Simulation summary

* cubic intermetallic CePt₂ (space group Fd-3m): DFT-HSE06 Ce spin moment 1.00 μB
* tetragonal BaCrC (barium chromium carbide) (space group P4/nmm): r2SCAN+SOC orbital magnetic moment of chromium with spins along c 0.001 μB
* a-Al₀.₈Hf₀.₂O₁.₆–GaN interface: DFT-r2SCAN (remark: a learned potential made the glass) mass density of the insulator 4.668 g/cm³, ε_∞ of the gate dielectric 3.088
* tetragonal Y₂HfInN (yttrium hafnium indium nitride) (space group P4/mmm): DFT-r2SCAN N quadrupolar coupling constant C_Q (absolute value) 1.10 MHz, position of the highest-frequency peak in the nitrogen NQR spectrum 0.824 MHz
* rhombohedral magnesium carbodiimide (MgCN₂) (space group R-3m), at 600 K: DFT-r2SCAN frequency below which phonons contribute 50% of κ_L 169 cm⁻¹, frequency below which phonons contribute 90% of κ_L 301 cm⁻¹
* orthorhombic intermetallic Sr₃Pd₂Au₂Sn₄ (space group Immm), recoil-free γ-ray resonance absorption by gold-197: DFT-r2SCAN Au quadrupole splitting 3.52 mm/s, Au-site V_zz 32.4 ×10²¹ V/m², η_Q(Au) 0.37
* tetragonal KAgSe (potassium silver selenide) (space group P4/nmm): GW (G0W0 from r2SCAN) theoretical minimum vertical gap between the valence and conduction bands 1.86 eV, bandgap calculated with spin–orbit coupling (SOC) 1.78 eV, theoretical direct band gap with SOC 1.78 eV
* RbK3Au2Sb2 (space group Pm): r2SCAN+rVV10 Au quadrupolar coupling constant C_Q (absolute value) 639 MHz, position of the highest-frequency peak in the gold NQR spectrum 319 MHz